With PBEsol, we obtain for PtAu5Cu6 (space group Immm) (remark: without LO-TO splitting) a highest zone-center phonon frequency of 211 cm-1.